DFT results

Compound	Space group	System	Functional	Remark	Result
monoclinic hafnium(IV) oxide	-	H_i-H_i pair, net spin 0 μB at charge +2 and 1 μB at charge +1	HISS + one-dimensional multiphonon theory with HSE06 coupling	one charge is never the lowest (negative U); the pair isn't bound at some charges; from an extrapolated curve; near or past the s-wave limit, so it only shows fast capture; such values missed their lab check badly, and real capture can be far faster	direct multiphonon capture cross-section at 300 K (electron capture at charge +2) 1.3e-12 cm²
GaN (gallium mononitride)	-	Ru_i, net spin 1 μB at charge +1 and 0 μB at charge 0, in a metastable form at charge 0	r2SCAN + one-dimensional multiphonon theory with HSE06 coupling	one charge is never the lowest (negative U); one charge would lose its carrier to a band; other routes probably dominate; such values missed their lab check badly, and real capture can be far faster	direct multiphonon capture cross-section at 300 K (electron capture at charge +1) 2.6e-20 cm²
beta-trisilicon tetranitride	-	Nb_Si, net spin 1 μB at charge 0 and 2 μB at charge -1	r2SCAN + one-dimensional multiphonon theory with HSE06 coupling	from an extrapolated curve; other routes probably dominate; such values missed their lab check badly, and real capture can be far faster	direct multiphonon capture cross-section at 300 K (electron capture at charge 0) 1e-20 cm²
α-aluminum(III) oxide	-	Sb_Al, net spin 1 μB at charge -1 and 0 μB at charge -2	HISS + one-dimensional multiphonon theory with HSE06 coupling	such values missed their lab check badly, and real capture can be far faster	direct multiphonon capture cross-section at 300 K (electron capture at charge -1) 2.2e-18 cm²
InGaZnO4 (indium gallium zinc oxide)	P2/m, No. 10	v_In-Li_Zn pair, with its cations ordered, on the In site with 6 O neighbours at a mean 2.19 Å, net spin 2 μB at charge 0 and 1 μB at charge -1	HISS + one-dimensional multiphonon theory with HSE06 coupling	the same atoms are lower as another defect; such values missed their lab check badly, and real capture can be far faster	direct multiphonon capture cross-section at 300 K (electron capture at charge 0) 4.5e-18 cm²
4H-carborundum	-	v_Si-B_Si pair, on the hexagonal site of Si and the hexagonal site of Si, net spin 1 μB at charge 0 and 0 μB at charge -1	r2SCAN + one-dimensional multiphonon theory with HSE06 coupling	the same atoms are lower as another defect; may be a broken-symmetry spin state; the spin is unsure; from an extrapolated curve; other routes probably dominate; such values missed their lab check badly, and real capture can be far faster	direct multiphonon capture cross-section at 300 K (electron capture at charge 0) 5.8e-24 cm²
Si (elemental silicon)	-	Pt_Si, net spin 0 μB at charge +2 and 1 μB at charge +1	HSE06 + one-dimensional multiphonon theory	such values missed their lab check badly, and real capture can be far faster	direct multiphonon capture cross-section at 300 K (hole capture at charge +1) 2.6e-16 cm²; direct multiphonon capture cross-section at 150 K (hole capture at charge +1) 9e-17 cm²; direct multiphonon capture cross-section at 450 K (hole capture at charge +1) 3.7e-16 cm²; direct multiphonon capture coefficient at 300 K (hole capture at charge +1) 4e-09 cm³/s; activation energy of the capture cross-section near 300 K (hole capture at charge +1) 0.03 eV
alpha-quartz SiO2	P3221	As on Si's site next to interstitial H, net spin 1 μB at charge -1 and 0 μB at charge -2, in a metastable form at charge -2	HSE06 + one-dimensional multiphonon theory	it has rearranged away from the named sites; one charge is never the lowest (negative U); the pair isn't bound at some charges; one vibration describes it poorly; the repulsion is overstated; such values missed their lab check badly, and real capture can be far faster	direct multiphonon capture cross-section at 300 K (electron capture at charge -1) 3.1e-24 cm²; direct multiphonon capture cross-section at 450 K (electron capture at charge -1) 2.3e-22 cm²; direct multiphonon capture coefficient at 300 K (electron capture at charge -1) 5.1e-17 cm³/s
monoclinic zirconium(IV) oxide	-	Ge_Zr, net spin 0 μB at charge 0 and 1 μB at charge -1	HISS + one-dimensional multiphonon theory with HSE06 coupling	one charge is never the lowest (negative U); from an extrapolated curve; near or past the s-wave limit, so it only shows fast capture; such values missed their lab check badly, and real capture can be far faster	direct multiphonon capture cross-section at 300 K (electron capture at charge 0) 4.4e-15 cm²